Relaxed structures from a DFT study of the aqueous equilibrium [Hg(C2H3O2)(H2O)3]⁺ + C2H3O2⁻ + H2O ⇌ [Hg(C2H3O2)2(H2O)4]; ligand, in any protonation state: acetate

They can include metastable forms and fragments. Learned potentials proposed many of the starting structures.

A dissolved species (4 C, 10 H, 1 Hg and 6 O atoms, singlet), relaxed in B3LYP-D4 in a continuum of water:
21
pbc="F F F"
Hg -0.346 -0.188 -0.305
O -1.57 1.284 0.512
C -1.591 1.506 1.797
C -2.463 2.67 2.2
O -0.952 0.848 2.629
H -2.579 2.708 3.289
H -3.446 2.594 1.712
H -1.99 3.602 1.849
O 0.176 -0.436 -3.175
C 0.681 -1.442 -2.665
C 1.388 -2.505 -3.468
O 0.64 -1.678 -1.379
H 2.387 -2.689 -3.046
H 1.47 -2.206 -4.52
H 0.82 -3.446 -3.395
O 1.815 1.198 0.268
O 0.186 -1.547 1.942
H 1.789 1.328 1.23
H 2.586 0.628 0.121
H -0.15 -0.718 2.356
H 1.15 -1.511 2.047

A dissolved species (4 C, 6 H, 1 Hg and 4 O atoms, singlet), relaxed in B3LYP-D4 in a continuum of water:
15
pbc="F F F"
Hg 0.346 0.149 -0.25
O 0.676 1.711 1.028
C 0.961 1.331 2.255
C 1.209 2.475 3.203
O 1.02 0.146 2.584
H 0.336 3.145 3.208
H 2.072 3.059 2.848
H 1.403 2.1 4.215
O 0.106 -1.375 -1.592
C -1.074 -1.379 -2.174
C -1.258 -2.496 -3.168
O -1.939 -0.539 -1.923
H -2.263 -2.461 -3.604
H -0.5 -2.403 -3.962
H -1.096 -3.463 -2.669

A dissolved species (4 C, 8 H, 1 Hg and 5 O atoms, singlet), relaxed in B3LYP-D4 in a continuum of water:
18
pbc="F F F"
Hg -0.336 -0.104 -0.008
O -0.022 -1.387 -1.593
C 0.057 -2.654 -1.259
C 0.292 -3.578 -2.427
O -0.049 -3.047 -0.096
H -0.518 -3.454 -3.162
H 1.234 -3.303 -2.926
H 0.338 -4.621 -2.091
O 1.404 1.582 1.574
C 0.281 1.737 2.063
C 0.002 2.664 3.218
O -0.776 1.109 1.61
H 0.936 3.092 3.603
H -0.663 3.472 2.876
H -0.523 2.119 4.016
O -0.229 1.916 -1.705
H -0.586 2.697 -1.253
H -0.842 1.758 -2.44

A dissolved species (4 C, 8 H, 1 Hg and 5 O atoms, singlet), relaxed in B3LYP-D4 in a continuum of water:
18
pbc="F F F"
Hg 0.078 -0.061 0.047
O 0.568 1.541 1.258
C 0.529 2.691 0.63
C 0.88 3.876 1.493
O 0.232 2.785 -0.564
H 0.189 3.922 2.349
H 1.896 3.747 1.895
H 0.822 4.806 0.914
O -0.451 -1.663 -1.143
C -1.663 -2.113 -0.921
C -2.05 -3.283 -1.789
O -2.411 -1.621 -0.073
H -3.075 -3.604 -1.569
H -1.964 -2.998 -2.849
H -1.35 -4.114 -1.614
O 2.501 -1.074 0.335
H 2.432 -2.04 0.397
H 2.837 -0.797 1.203

A dissolved species with 12 outer waters (4 C, 32 H, 1 Hg and 17 O atoms, singlet), relaxed in B3LYP-D4 in a continuum of water:
54
pbc="F F F"
Hg -0.4 0.143 -0.277
O -0.398 2.125 0.537
C -0.953 3.008 -0.236
C -0.961 4.416 0.302
O -1.45 2.706 -1.332
H -1.609 4.449 1.192
H 0.052 4.699 0.621
H -1.334 5.121 -0.45
O -0.774 -1.671 -1.374
C -1.983 -1.755 -1.84
C -2.287 -2.999 -2.637
O -2.847 -0.89 -1.618
H -3.186 -2.856 -3.249
H -1.43 -3.283 -3.263
H -2.469 -3.821 -1.925
O 1.744 -0.703 0.771
H 1.442 -1.485 1.29
H 2.129 -0.055 1.421
O 1.291 0.84 -2.23
H 1.976 0.133 -2.145
H 0.881 0.718 -3.1
O -1.036 0.595 4.299
H -0.578 0.039 4.946
H -1.146 0.022 3.498
O 0.568 2.507 3.093
H 0.015 1.864 3.598
H 0.198 2.469 2.183
O 0.495 -4.01 -0.548
H 0.058 -3.217 -0.929
H 1.395 -4.012 -0.952
O -1.289 -0.842 1.993
H -2.215 -1.06 1.728
H -0.778 -1.683 2.015
O -3.827 -1.092 1.019
H -3.583 -1.002 0.074
H -4.283 -1.945 1.078
O 2.803 1.113 2.456
H 3.181 0.722 3.258
H 2.021 1.646 2.767
O 3.086 -1.11 -1.508
H 2.694 -0.993 -0.6
H 3.992 -0.768 -1.447
O 0.545 -2.901 1.894
H 0.864 -3.487 2.596
H 0.554 -3.431 1.049
O 2.986 -3.853 -1.749
H 3.703 -4.224 -1.213
H 3.102 -2.873 -1.688
O -2.438 4.538 -3.14
H -2.104 3.912 -2.454
H -3.291 4.844 -2.797
O 2.134 3.336 -1.357
H 2.891 3.594 -1.903
H 1.855 2.463 -1.715

A dissolved species with 12 outer waters (4 C, 34 H, 1 Hg and 18 O atoms, singlet), relaxed in B3LYP-D4 in a continuum of water:
57
pbc="F F F"
Hg -1.444 0.019 -0.222
O -2.728 1.528 0.592
C -2.68 1.731 1.864
C -3.554 2.842 2.388
O -1.937 1.082 2.629
H -3.91 2.597 3.398
H -4.396 3.05 1.717
H -2.929 3.749 2.458
O -2.574 -0.916 -2.702
C -1.74 -1.793 -2.444
C -1.507 -2.983 -3.342
O -0.997 -1.751 -1.373
H -0.46 -2.986 -3.68
H -2.178 -2.953 -4.209
H -1.67 -3.911 -2.773
O -0.082 1.744 -1.391
O 0.518 -0.577 1.192
H 0.043 2.386 -0.641
H 0.806 1.31 -1.524
H 0.776 0.212 1.721
H 1.32 -0.886 0.704
O 0.236 3.555 0.592
H 0.574 3.041 1.357
H 0.998 4.039 0.209
O -1.089 -2.559 2.268
H -0.481 -1.854 1.953
H -1.592 -2.154 3.01
O -2.558 -1.138 4.166
H -2.158 -1.047 5.044
H -2.384 -0.282 3.717
O 2.324 0.636 -1.85
H 2.466 -0.173 -1.312
H 2.955 1.304 -1.493
O 2.582 -1.621 -0.246
H 2.086 -2.458 -0.457
H 3.395 -1.889 0.209
O 0.586 3.819 -3.147
H -0.179 4.376 -3.358
H 0.216 3.06 -2.638
O 1.227 -5.44 -2.884
H 1.097 -4.795 -2.148
H 0.552 -5.198 -3.535
O 0.157 -4.846 1.552
H -0.36 -4.084 1.918
H -0.493 -5.551 1.412
O 0.914 -3.651 -0.807
H 0.639 -4.117 0.023
H 0.18 -3.023 -1.01
O 2.163 4.692 -1.081
H 1.614 4.497 -1.884
H 2.451 5.614 -1.167
O 0.733 1.742 2.645
H -0.219 1.589 2.838
H 1.169 1.845 3.504
O 3.977 2.639 -0.887
H 3.378 3.423 -0.926
H 4.163 2.514 0.056

A dissolved species with 12 outer waters (4 C, 38 H, 1 Hg and 20 O atoms, singlet), relaxed in B3LYP-D4 in a continuum of water:
63
pbc="F F F"
Hg 0.704 1.044 -0.822
O -0.536 2.629 0.139
C -0.317 3.07 1.326
C -1.499 3.688 2.033
O 0.792 2.978 1.9
H -1.174 4.328 2.863
H -2.112 2.864 2.438
H -2.125 4.252 1.329
O 0.533 -0.066 -3.916
C 1.443 -0.673 -3.306
C 2.195 -1.81 -3.953
O 1.793 -0.393 -2.099
H 3.277 -1.664 -3.823
H 1.946 -1.895 -5.017
H 1.925 -2.745 -3.436
O 2.729 1.943 0.304
O 0.019 -0.372 1.076
H 2.161 2.363 0.996
H 3.167 1.172 0.742
H 0.598 -0.214 1.869
H 0.192 -1.327 0.862
O -1.536 0.022 -1.882
H -1.143 0.008 -2.773
H -2.074 0.854 -1.813
O 0.35 2.546 -3.003
H 0.324 1.696 -3.495
H -0.577 2.82 -2.927
O -2.841 2.339 -1.312
H -2.062 2.598 -0.77
H -3.496 2.04 -0.638
O 1.672 -0.266 3.216
H 1.597 0.573 3.732
H 2.524 -0.23 2.723
O 3.787 -0.305 1.471
H 3.556 -1.028 0.821
H 4.731 -0.401 1.667
O 0.942 -2.904 3.556
H 0.127 -2.969 4.076
H 1.173 -1.944 3.559
O -4.447 1.403 0.74
H -4.602 2.108 1.385
H -3.785 0.807 1.165
O 2.993 -2.135 -0.329
H 2.18 -2.534 0.06
H 2.646 -1.548 -1.038
O 0.64 -2.995 0.809
H 0.671 -3.126 1.786
H -0.126 -3.513 0.457
O -2.609 -0.376 1.732
H -2.695 -0.722 2.632
H -1.633 -0.315 1.554
O -3.003 -1.922 -0.579
H -2.981 -1.486 0.301
H -2.487 -1.301 -1.144
O 1.326 2.182 4.44
H 0.545 2.214 5.014
H 1.04 2.596 3.59
O -1.574 -4.205 -0.226
H -1.432 -4.613 -1.093
H -2.115 -3.39 -0.406
O -0.216 -0.566 -6.517
H -1.163 -0.761 -6.466
H 0.059 -0.423 -5.581
